NH3-promoted Si–N hydrolysis of the silicon nitride model cluster Si(NH2)3-N(SiH3)2 in water (1 M etchant, 3 more waters treated explicitly, associative channel) was studied in LC-ωPBE-D3(BJ)/SMD//B3LYP-D4 (remark: this method missed its lab check), where its ΔG(TS4) vs. separated reactants (H transfer, 25 °C) equals 51.5 kJ/mol, its ΔG(separated reactants → adduct Int4) at 25 °C equals 42.4 kJ/mol, its relative free energy ΔG of the Si–N bond-breaking transition state TS5 at 25 °C (separated reactants taken as zero) equals 45.9 kJ/mol and its ΔG(separated reactants → product complex) at 25 °C equals -33.3 kJ/mol.
Within optB88-vdW//rev-vdW-DF2, the reaction AlH3(N(CH3)3)* → AlH2(N(CH3)3)* + H* on Al-terminated Al3Ta(110) (remark: this method puts whole depositions too far uphill) is found to have a reaction energy with each species adsorbed separately of 0.36 eV.